Calculated properties

According to DFT-r2SCAN, Ta<sub>2</sub>V<sub>3</sub>Ge (space group P6<sub>3</sub>/mmc) has a bulk modulus of 199 GPa.

At the r2SCAN+rVV10 level, a film of trigonal CaO<sub>2</sub>H<sub>2</sub> (0001) on cubic ZrO<sub>2</sub> (111) shows a work of separation of 0.542 J/m², a shortest distance across of 1.56 Å and an interface dipole of -2.55 eV.